{"formula": "Mo2MnGaN", "sg": "#123", "xc": "r2SCAN + SOC", "magnetocrystalline anisotropy coefficient [MJ/m³]": -1.50, "magnetic anisotropy ΔE [meV per magnetic atom]": -0.61, "spin magnetization μ₀M [T]": 0.39}
{"formula": "BaZn2SnSi", "sg": "#107", "xc": "r2SCAN meta-GGA", "average volume of barium atoms by Bader partitioning [Å3]": 26.2, "average volume of zinc atoms by Bader partitioning [Å3]": 18.0, "average volume of tin atoms by Bader partitioning [Å3]": 29.0, "average volume of silicon atoms by Bader partitioning [Å3]": 24.3}
{"formula": "alpha-Ta3P", "xc": "r2SCAN meta-GGA", "unscreened free-carrier plasma energy ħω_p [eV]": 2.25, "lowest unscreened intraband plasma energy over electric-field directions [eV]": 2.19, "lowest plasmon energy [eV]": 22.43, "absorptance averaged over the solar spectrum in the opaque limit [%]": 42, "visible transmittance T_vis at a film thickness of 10 nm [%]": 19, "hyperbolic bandwidth [eV]": 0.00}
{"formula": "MgCu2Au8", "sg": "#12", "xc": "r2SCAN meta-GGA", "real part of the dielectric constant at a wavelength of 633 nm": -12, "imaginary relative permittivity (2nk) at 633 nm": 6.4}
{"formula": "Ti3Rh4In", "sg": "R-3m", "xc": "r2SCAN meta-GGA", "In 5p electron count per atom (filled states)": 2.5, "centroid of the occupied In 5p PDOS (E_F = 0) [eV]": -3.28}
{"formula": "Gd2GeO5", "sg": "C2/c", "xc": "r2SCAN meta-GGA", "K_0 [GPa]": 75}
{"formula": "K3PdH5", "sg": "#127", "xc": "r2SCAN meta-GGA", "average volume of potassium atoms by Bader partitioning [Å3]": 22.1, "average volume of palladium atoms by Bader partitioning [Å3]": 27.4, "average volume of hydrogen atoms by Bader partitioning [Å3]": 12.5}
{"formula": "C9H14N3O10S3Sm", "sg": "P-1", "xc": "HSE06 hybrid DFT", "remark": "4f levels left out", "calculated min. direct gap [eV]": 4.50}